PBEsol gives O2 Zr1 (space group P42/nmc) a density of 6.152 g/cm³, a mean distance to the nearest neighbour of 2.074 Å, a lattice constant a of 3.584 Å, a lattice constant c of 5.177 Å and a shortest distance from Zr to another atom of 2.074 Å. In the lab, it shows a density of 6.1 g/cm³ (tetragonal, theoretical density) and a = 5.11 Å (tetragonal, face-centred fluorite-type cell). PBE gives S5 Sb1 Ta1 (space group Pm) a density of 3.011 g/cm³, a mean distance to the nearest neighbour of 2.321 Å, a lattice constant a of 6.785 Å, a lattice constant b of 3.755 Å, a lattice constant c of 10.17 Å and a β of the conventional cell of 99.72 °. PBE gives Al2 Ga5 N7 (space group R-3m) a density of 6.337 g/cm³, a mean distance to the nearest neighbour of 2.101 Å, a lattice constant a of 2.980 Å, a lattice constant c of 51.18 Å and a mean distance from the Ga site to its 6 nearest neighbours of 2.123 Å. LDA gives Cl5 Li2 P1 (space group I4/m) a density of 2.408 g/cm³, a mean distance to the nearest neighbour of 2.317 Å, a lattice constant a of 7.775 Å, a lattice constant c of 5.066 Å and a mean distance from the P site to its 6 nearest neighbours of 2.420 Å. PBEsol predicts that Mg3Zn2CdSe6 (space group P31m) has a density of 4.339 g/cm³, a mean distance to the nearest neighbour of 2.500 Å, a lattice constant a of 7.186 Å, a lattice constant c of 6.761 Å and a mean distance from the Se site to its 4 nearest neighbours of 2.541 Å. PBEsol gives La1 Mn1 Si2 (space group P4/mmm) a density of 6.541 g/cm³, a mean distance to the nearest neighbour of 2.599 Å, a lattice constant a of 3.010 Å, a lattice constant c of 7.006 Å and a mean distance from the Si site to its 5 nearest neighbours of 2.465 Å. LDA gives C2 Nb1 Ta1 (space group Imma) a density of 11.40 g/cm³, a mean distance to the nearest neighbour of 2.209 Å, a lattice constant a of 6.261 Å, a lattice constant b of 8.855 Å and a lattice constant c of 6.261 Å. PBE predicts that Ge2 W1 Zr1 (space group P-6m2) has a density of 9.277 g/cm³, a mean distance to the nearest neighbour of 2.592 Å, a lattice constant a of 3.961 Å, a lattice constant c of 5.536 Å and a mean distance from the Ge site to its 7 nearest neighbours of 2.652 Å. PBEsol predicts that In2NAs (space group Pm) has a density of 6.249 g/cm³, a mean distance to the nearest neighbour of 2.308 Å, a lattice constant a of 6.720 Å, a lattice constant b of 3.881 Å, a lattice constant c of 12.98 Å and a β of the conventional cell of 90.44 °. PBE+D3(BJ) predicts that Ge1 S1 Se1 (space group P21/m) has a density of 4.858 g/cm³, a mean distance to the nearest neighbour of 2.461 Å, a lattice constant a of 8.453 Å, a lattice constant b of 3.494 Å, a lattice constant c of 8.504 Å and a β of the conventional cell of 91.65 °. Measurements on Ge1 S1 Se1 (α) find a density of 4 g/cm³. PBEsol gives hexagonal CdTe a density of 5.814 g/cm³, a mean distance to the nearest neighbour of 2.812 Å, a lattice constant a of 4.587 Å, a lattice constant c of 7.524 Å and a mean distance from the Te site to its 4 nearest neighbours of 2.813 Å. Experiment gives CdTe (P63mc) a density of 5.9 g/cm³ (wurtzite, 300 K) and a = 4.57, c = 7.47 Å (wurtzite, 298 K). PBE predicts that LiPt2InF8 (space group I422) has a density of 7.122 g/cm³, a mean distance to the nearest neighbour of 2.061 Å, a lattice constant a of 5.411 Å, a lattice constant c of 10.57 Å and a mean distance from the Pt site to its 4 nearest neighbours of 2.013 Å.